DFT results

formula & symmetry & case & functional & result \\
\hline
RuIn$_{3}$ & P4$_{2}$/mnm & [100] axis strained by +1%, remaining dimensions unchanged & DFT (r2SCAN) & strain energy 1.071 meV per atom; longitudinal stress in uniaxial tension (+) or compression (−) 1.592 GPa \\
Ba$_{3}$SrNi$_{4}$O$_{8}$ & Imm2 & [001] axis strained by +1%, remaining dimensions unchanged & DFT (r2SCAN) & strain energy 0.623 meV per atom; longitudinal stress in uniaxial tension (+) or compression (−) 1.630 GPa \\
magnesium orthogermanate & I$\bar{4}$2d & +3% biaxial strain parallel to (001), zero out-of-plane strain & PET-MAD-S 1.6 (machine-learned potential) & strain energy 15.13 meV per atom; mean in-plane normal stress in the tension-positive convention 6.435 GPa \\
InAl$_{5}$As$_{5}$Sb & Cm & uniaxial strain ε = -0.8% along [010] & DFT-PBEsol & strain energy 0.474 meV per atom; longitudinal stress in uniaxial tension (+) or compression (−) -0.759 GPa \\
Rb$_{2}$Al$_{2}$BiAsH$_{2}$ & Pm & [010] axis strained by -2.4%, remaining dimensions unchanged & DFT-PBEsol & strain energy 3.210 meV per atom; longitudinal stress in uniaxial tension (+) or compression (−) -1.645 GPa \\
CaRhO$_{6}$Br & P312 & under biaxial strain of -2.4% in the (0001) plane & BLYP & strain energy 12.58 meV per atom; mean in-plane normal stress in the tension-positive convention -6.260 GPa \\
Sb2AsS2 & C2/m & +2.25% biaxial strain in the (001) plane, other dimensions held & rVV10 & strain energy 6.520 meV per atom; mean in-plane normal stress in the tension-positive convention 1.689 GPa \\
Ba$_{3}$In$_{2}$Bi$_{4}$ & C2/m & [001] axis strained by +1.5%, remaining dimensions unchanged & PET-OMAD-S (machine-learned potential) & strain energy 1.097 meV per atom; longitudinal stress in uniaxial tension (+) or compression (−) 0.599 GPa \\
Cs$_{3}$RbOI$_{2}$ & Immm & under biaxial strain of +2% in the (001) plane & DFT (LDA) & strain energy 3.165 meV per atom; mean in-plane normal stress in the tension-positive convention 0.625 GPa \\
Ca$_{2}$Au$_{4}$Zn$_{3}$Ga & P$\bar{4}$m2 & [110] axis strained by -4.5%, remaining dimensions unchanged & DFT (r2SCAN) & strain energy 14.54 meV per atom; longitudinal stress in uniaxial tension (+) or compression (−) -5.307 GPa \\
W2MoSe4Te2 & P3m1 & +1.5% biaxial strain in the (0001) plane, other dimensions held & rev-vdW-DF2 & strain energy 5.871 meV per atom; mean in-plane normal stress in the tension-positive convention 2.769 GPa \\
Cd$_{4}$HgTe$_{2}$Se$_{3}$ & Cm & under biaxial strain of +3% in the (100) plane & DFT (r2SCAN) & strain energy 12.14 meV per atom; mean in-plane normal stress in the tension-positive convention 2.110 GPa \\